DFT results

Within PBEsol, CoSc2 in I4/mcm is found to have a lowest zone-centre optic mode frequency (negative when imaginary) of 98.32 cm⁻¹.

Within PBEsol, rhombohedral Co1 O3 Ta1 in R-3, no. 148 is found to have a V/N of 11 Å^3/atom.

Within r2SCAN, monoclinic Ga3 In1 P3 Sb1 in Pm, no. 6 (under +4.5% shear between [010] and [100]) is found to have a lowest zone-centre optic mode frequency (negative when imaginary) of 50.08 cm⁻¹.

Within PET-OMat-S (machine-learned potential), tetragonal Ga2 Sn1 Te1 in I-42d, no. 122 is found to have an elastic modulus C44 of 24.38 GPa, a νH of 0.270, a polycrystalline longitudinal elastic wave velocity vl of 3.461 km/s, a vt (polycrystal) of 1.942 km/s and a Debye temperature from elastic wave velocities of 203.9 K.

Ag2Cu5Al in I4/mmm (on the lattice of Ag2Zn5Al) was studied in r2SCAN, where its average DOS within approximately ±0.2 eV of the Fermi level equals 0.253 states/eV per atom.

tetragonal Si1 Ti1 V1 in P4/nmm, no. 129 (under uniaxial strain of -1% in the [100] direction) was studied in N12, where its V/N equals 14 Å^3/atom.

rhombohedral Al1 Co3 Hf2 in R-3m, no. 166 was studied in HSE06, where its bulk elastic modulus equals 178 GPa.

monoclinic Ca1 N6 Sr2 Zr3 in C2/m, no. 12 was studied in HSE06, where its density equals 5.646 g/cm3, its average nearest-neighbor distance equals 2.329 angstrom, its unit-cell edge length a equals 5.790 angstrom, its lattice constant b equals 10.03 angstrom, its c-axis lattice parameter equals 6.115 angstrom and its angle between the a and c axes of the conventional cell equals 108.4 deg.

wurtzite beryllia in P63mc, no. 186 (under +4.5% shear between [1-100] and [11-20]) was studied in PBEsol+D3(BJ) (remark: without LO-TO splitting), where its maximum zone-center phonon frequency (no LO-TO splitting) equals 885 cm⁻¹. As measured, unstrained BeO (bromellite, P63mc) has a highest zone-centre phonon of 1097 cm⁻¹ (Raman).

Within MACE-MPA-0 (machine-learned potential), orthorhombic Al2 B1 P3 in Imm2, no. 44 is found to have a V/N of 18 Å^3/atom.

Within r2SCAN, tetragonal Ag1 Al1 Si1 Te4 in I-4, no. 82 is found to have a bulk elastic modulus of 32 GPa.

zinc-blende aluminum arsenide in F-43m, no. 216 (P = 4.5 GPa) was studied in PBEsol, where its G_Hill equals 39.29 GPa, its VRH Young's modulus equals 103.0 GPa, its elastic modulus C11 equals 124.7 GPa, its elastic modulus C12 equals 73.88 GPa and its elastic modulus C44 equals 52.64 GPa. As measured, AlAs (F-43m) at ambient pressure has a shear modulus of 44 GPa and a Young's modulus of 116 GPa. As measured, AlAs (zinc blende, F-43m) at ambient pressure has a C11 of 119.3 GPa (300 K) and a C44 of 57.2 GPa (300 K). As measured, AlAs (zincblende, F-43m) at ambient pressure has a C12 of 57.5 GPa.

rhombohedral Bi1 K1 S1 Se1 in R3m, no. 160 was studied in PET-MAD-S 1.6 (machine-learned potential), where its lowest zone-centre optic mode frequency (negative when imaginary) equals 58.98 cm⁻¹.

rhombohedral Cu2 La1 Si1 in R-3m, no. 166 was studied in rSCAN (remark: doubtful: it includes the strain energy of another functional's geometry), where its E_form equals -0.4 eV atom⁻¹.

Ag2PbSiS2Se2 in C2 was studied in HSE06, where its calculated band-gap energy equals 2.1 eV.

tetragonal Nb1 Ta2 W5 in I4/mmm, no. 139 was studied in r2SCAN, where its 300 K lattice-scattering resistivity in the basal plane equals 4.093 uOhm cm, its phonon-limited electrical resistivity ρc at room temperature equals 4.071 uOhm cm, its total EPC strength λ equals 0.200 and its conduction-electron mean free path at room temperature equals 22.26 nm.

triclinic Al2 Be1 Se1 Te3 in P1, no. 1 (under uniaxial strain of -3% in the [100] direction) was studied in PBEsol (remark: without LO-TO splitting), where its maximum zone-center phonon frequency (no LO-TO splitting) equals 479 cm⁻¹.

Mg4CuSi in I422 was studied in r2SCAN+D4, where its V/N equals 18 Å^3/atom.

Within MACE-MPA-0 (machine-learned potential), Ti4Cd3Hg in I4/mmm is found to have a bulk elastic modulus of 95 GPa.

hexagonal S1 Se1 W1 in P-6m2, no. 187 (under +1.2% shear between [1-100] and [0001]) was studied in rVV10, where its lowest zone-centre optic mode frequency (negative when imaginary) equals 22.27 cm⁻¹.

Al5As2P3 in R3m was studied in r2SCAN, where its E_form equals -0.7 eV atom⁻¹.

Within AM05, orthorhombic Li5 Mn1 in Cmmm, no. 65 (in the unit cell of MnPt5) is found to have an average DOS within approximately ±0.2 eV of the Fermi level of 0.687 states/eV per atom, a spin polarisation near the Fermi level of -40.87 % and a largest atomic spin magnetic moment of 3.851 μ_B.

Within AM05, BaSrAgAuO4 in P-1 is found to have a formation energy referenced to the C2/m phases of Sr2AgAuO4 and Ba2AgAuO4 of 2.534 meV atom⁻¹.

orthorhombic Cr1 Nb5 in Cmmm, no. 65 was studied in r2SCAN, where its V/N equals 17 Å^3/atom.